First-principles data

Mg16Al12P (space group R3m) / r2SCAN / formation energy 0.00 eV per atom
Zr3Ni7P4 (space group C2/m, No. 12) / r2SCAN / formation energy -0.97 eV per atom
MgCoSb (space group P4/nmm, No. 129) / r2SCAN / formation energy -0.21 eV per atom
olivine MnPO4 / r2SCAN+U / formation energy -2.33 eV per atom
Cs2Au2PaTe4 (space group C2/m, No. 12) / r2SCAN+rVV10 / formation energy -0.91 eV per atom
Au2Zn (space group I4/mmm, No. 139) / r2SCAN / formation energy -0.17 eV per atom
K2LiIrH6 (space group P-3m1, No. 164) / r2SCAN / formation energy -0.53 eV per atom
MgSn2Br6 (space group C2/m, No. 12) / r2SCAN+rVV10 / formation energy -1.11 eV per atom
CaCoRu2B2 (space group Cmmm, No. 65) / r2SCAN / formation energy -0.29 eV per atom
K3La3UTe8 (space group R-3m, No. 166) / r2SCAN+rVV10 / formation energy -1.56 eV per atom
Ba2ErPuO6 (space group C2/m, No. 12) / r2SCAN / formation energy -3.40 eV per atom
Mn5Ru3 (space group Pmmm) / r2SCAN / formation energy -0.12 eV per atom